First-principles data

We ran B3LYP-D4/C-PCM on the first intermediate in the aqueous cleavage of the Si-Si bond of Si(OH)3-SiH3 (a cluster model of silicon) by water (2 further explicit waters, in pure water, associative path; at this point: adduct) and found that its distance between the central Si and the leaving Si is 2.368 angstrom.